DFT results

r²SCAN + SOC predicts that mobile holes (h⁺) in Ag$_{2}$GeP$_{2}$ [I$\bar{4}$2d, No. 122] (remark: The undoped crystal's own electrons and holes change the coefficient by 10 μV/K or more up to 10¹⁹ per cm³ at 300 K, up to 10¹⁹ at 600 K and up to 10²⁰ at 900 K, and the second set's often at heavier doping and lower temperature too. Those values, of which some even have their sign reversed, hang on the overlap, and on giving electrons and holes the same relaxation time. r2SCAN can close a real gap. HSE06 gives these bands a gap of 0.19 eV) has a Seebeck coefficient S at T = 900 K and doping concentration 1e+18 cm⁻³ of -12 μV K⁻¹, a Seebeck coefficient S at T = 900 K and doping concentration 1e+19 cm⁻³ of 16 μV K⁻¹ and a Seebeck coefficient S at T = 900 K and doping concentration 1e+20 cm⁻³ of 92 μV K⁻¹.

r²SCAN + SOC predicts that free carriers (electrons) in ordered CaTe$_{0.8}$Se$_{0.2}$ [Immm, No. 71] has a Seebeck coefficient S at T = 900 K and doping concentration 1e+18 cm⁻³ of -632 μV K⁻¹, a Seebeck coefficient S at T = 900 K and doping concentration 1e+19 cm⁻³ of -434 μV K⁻¹, a Seebeck coefficient S at T = 900 K and doping concentration 1e+20 cm⁻³ of -242 μV K⁻¹ and a Seebeck coefficient S at T = 900 K and doping concentration 1e+21 cm⁻³ of -87 μV K⁻¹.

r²SCAN + SOC predicts that mobile holes (h⁺) in Li$_{2}$CdGeO$_{4}$ [Pmn2$_{1}$, No. 31] has a Seebeck coefficient S at T = 900 K and doping concentration 1e+18 cm⁻³ of 860 μV K⁻¹, a Seebeck coefficient S at T = 900 K and doping concentration 1e+19 cm⁻³ of 662 μV K⁻¹, a Seebeck coefficient S at T = 900 K and doping concentration 1e+20 cm⁻³ of 464 μV K⁻¹ and a Seebeck coefficient S at T = 900 K and doping concentration 1e+21 cm⁻³ of 266 μV K⁻¹.

HSE06 + SOC predicts that free carriers (electrons) in Mg$_{3}$MoN$_{4}$ [Pmn2$_{1}$, No. 31] has a Seebeck coefficient S at T = 900 K and doping concentration 1e+18 cm⁻³ of -829 μV K⁻¹, a Seebeck coefficient S at T = 900 K and doping concentration 1e+19 cm⁻³ of -630 μV K⁻¹, a Seebeck coefficient S at T = 900 K and doping concentration 1e+20 cm⁻³ of -432 μV K⁻¹ and a Seebeck coefficient S at T = 900 K and doping concentration 1e+21 cm⁻³ of -232 μV K⁻¹.